Computed values

compound; case; method; remark; result
gaseous Fe(CO)4(N2); name: tetracarbonyl(dinitrogen)iron; binary-encounter-Bethe (BEB) theory on G0W0 levels//ωB97X-D3(BJ); not checked against measurements; "electron-impact total ionization cross section (TICS) at 50 eV 15.9 Å²; electron-impact total ionization cross section (TICS) at 70 eV 18.0 Å²; electron-impact total ionization cross section (TICS) at 100 eV 18.6 Å²; electron-impact total ionization cross section (TICS) at 200 eV 16.4 Å²; electron-impact total ionization cross section (TICS) at 500 eV 10.5 Å²; electron-impact total ionization cross section (TICS) at 1000 eV 6.65 Å²"
amorphous MgSiO3; one Kr atom, at one cell's bottleneck, in a ring of 3 Mg, 3 Si and 6 O atoms, centred 1.19 Å from the nearest atom of the undisturbed glass, closest contact Kr to Mg 2.59 Å; r2SCAN+rVV10; "a learned potential made the glass; bonds of the glass change; a lower path may be missing"; "jump length across the barrier 2.2 Å; maximum net host-atom displacement Δr_max for the jump 1.4 Å; barrier height of that single hop above the higher of its two minima, at coarser numerical settings 0.26 eV; diffusion barrier of that individual hop from its more stable site, with coarser settings 0.65 eV"